According to DFT-r2SCAN, CaGd₃Tb₄N₈ (I4/mmm, No. 139) has a volume of 15.1 Å³/atom.

At the DFT-r2SCAN level, Li₂HfO₃ (Immm, No. 71) shows a volume of 9.8 Å³/atom.

According to r2SCAN+rVV10, ordered Mg₀.₇₅Zn₀.₂₅O (R3̄m, No. 166) has a volume of 9.3 Å³/atom.

At the HSEsol level, CdIn₃₂Sn₈S₃₁ (P1, No. 1) shows a volume of 26.3 Å³/atom.

According to r2SCAN+rVV10, MgAl₂Te₂S₂ (C2, No. 5) has a volume of 26.9 Å³/atom.

According to r2SCAN+rVV10, BaScON (Pmmn, No. 59) has a volume of 16.5 Å³/atom.

At the r2SCANh level, Zn₄Be₁₂PoSe₁₅ (R3m, No. 160) shows a volume of 18.9 Å³/atom.

At the optB86b-vdW level, ordered Ga₀.₅Al₀.₅Te (P6̄m2, No. 187) shows a volume of 30.9 Å³/atom.